Simulation summary

Within PBEsol at r2SCAN's lattice, H at an interstitial site (H_i) in 4H-SiC (4H polytype, charge +1, Cs symmetry, local vibrational mode: the 3rd highest of 3, mostly of atoms other than the defect's H, in a phonon gap) (remark: its lab check passed, but had no case like this) is found to have a harmonic vibrational frequency of 648 1/cm. Within rev-vdW-DF2, the band of the rock of SiH3 bonded to Si (the lower in wavenumber of 2 such; one mode per cell) at the reacting site after the step Si2H6(g) → Si2H5* + H* (at the two atoms of one dimer (bare Si and bare C)) on clean Si(001)-2×1 (2.4 nm² cell) (remark: the product may have lower forms) is found to have a harmonic frequency of 460 1/cm. The band of the antisymmetric Hf-N stretch of N bonded to two C and Hf (mixed with the rock of CH3 bonded to N; 2 modes per cell) at the reacting site after the step Si-H* + Hf(NMe2)4 → Si-Hf(NMe2)3* + HNMe2 on Si0.5Ge0.5(100)-(2×1), with one H on each dimer atom (1.2 nm² cell) was studied in PBEsol (remark: one random arrangement of the alloy; the product may have lower forms), where its harmonic band position averaged over modes with intensities as weights equals 529 1/cm. Nb on Hf's site next to interstitial H in monoclinic HfO2 (P21/c) (charge +1, C1 symmetry, local vibrational mode: the highest of 2, mainly a stretch of O-H) was studied in PBEsol at r2SCAN's lattice, where its harmonic vibrational frequency equals 3202 1/cm. The band of the antisymmetric Si-N stretch of NH bonded to two Si (mixed with the bend of NH bonded to two Si; one mode per cell) at the reacting site after the step N-H* + MoCl5 → N-MoCl4* + HCl on β-Si3N4(0001) with 6.0 NH2/nm² and 6.0 NH/nm² (1.5 nm² cell) was studied in PBEsol (remark: such values missed their lab check in r2SCAN+rVV10; the product may have lower forms; less sure, as it couples to atoms that were held), where its harmonic frequency equals 912 1/cm. The band of the scissor of CH2 bonded to C and N (mixed with the antisymmetric deformation of CH3 bonded to N; the higher in wavenumber of 2 such; 2 modes per cell) at the reacting site after the step O-H* + Hf(NEtMe)4 → O-Hf(NEtMe)3* + HNEtMe on amorphous SiO2 with 4.1 OH per nm² (1.5 nm² cell) was studied in r2SCAN+rVV10 (remark: such values missed their lab check in r2SCAN+rVV10; one small patch, and a learned potential made the glass; the product may have lower forms), where its harmonic band position averaged over modes with intensities as weights equals 1509 1/cm and its harmonic frequency ω of the deuterated analog (D for H) equals 1109 1/cm. A vacancy–H defect pair (V_O–H_i) in tetragonal HfSiO4 (No. 141) (charge -3, C1 symmetry, local vibrational mode: the highest of 2, mainly a stretch of Hf-H) was studied in PBEsol at r2SCAN's lattice, where its harmonic vibrational frequency equals 1626 1/cm. Within RPBE at r2SCAN's lattice, an As–H defect pair (As_N–H_i) in GaN (charge +1, Cs symmetry, local vibrational mode: the 3rd highest of 4, a bend or wag of H across its bond to N) is found to have a harmonic vibrational frequency (72-site supercell, single k-point) of 781 1/cm.